First-principles data

[r2SCAN+rVV10] bare Si(100), with buckled dimers (p(2×2)), N atom (in C12H29N3Ta; bonded to 2 C and Ta; one of 2 alike) of reacted Ta(NtBu)(NEt2)3 (split into C12H29N3Ta (on Si) and C4H10N (on Si)), coverage 0.42 per nm² (remark: other products may be lower): shortest N-C bond distance = 1.46 Å, N-C bond length (max) = 1.48 Å, length of the N–Ta bond = 1.97 Å, height z (z = 0 at the top heavy atom of the adsorbate-free surface) = 2.6 Å